First-principles data

compound, space group, case, functional, remark, result, experiment
KLaTi2O6 (potassium lanthanum titanium oxide), I-42m, -, PBE, without LO-TO splitting, highest optical phonon frequency at Γ 773 cm-1, -
ordered Mg0.5Zn0.5O, P-4m2, -, PBE+D2, -, computed widest band gap in the vicinity of the Fermi level 1.919 eV; computed HOMO-LUMO energy gap ΔEHL 1.919 eV, Mg0.5Zn0.5O (alloy): band gap 4.5 eV (film)
In3GaTe2Se2, P3m1, "point defect In(Ga)^{0}, 32-atom cell, μi = μi(pure element)", PBE+D3(BJ), -, formation energy 0.11 eV, -
In3GaAsP3, Pm, -, PBEsol, -, "shear modulus (VRH average) 33.88 GPa; Young's modulus (Voigt–Reuss–Hill average) 86.92 GPa; enthalpy of mixing ΔH_mix from the Amm2 end members In3GaP4 and In3GaAs4 5.710 meV/atom; Poisson's ratio (Hill) 0.283; theoretical Vickers hardness (Hv, empirical model) 5.116 GPa; polycrystalline longitudinal sound velocity 4.780 km s⁻¹", -
half-Heusler ScPdSb, -, "(110) face, 11.1-Å-thick slab", WC, -, work function Φ 3.68 eV, -
ScTaC2, R-3m, -, r2SCAN, -, density of states within about 0.4 eV of the Fermi energy 0.137 states/eV per atom, -
hexagonal Na3Sb, P63/mmc, "(0001) surface, 19.1 Å film", r2SCAN, -, VBM depth below vacuum 2.87 eV, "Na3Sb (P63/mmc): ionisation energy 3.1 eV (film, effective photoemission threshold of photocathode)"
HfSn3S7Se, Pm, "point defect In(Sn) (site 3 of 3), substitution level 1/6", PET-MAD-S 1.6+D3(BJ) (machine-learned potential), -, substitution energy 0.38 eV, -